Calculated properties

Task: estimate the r2SCAN+U, with HSE06's ε∞ result for CuCrO2 (cuprous chromite) (#166) (remark: the highest of several in any direction).
Answer: ωLO(q → 0) 776 cm^-1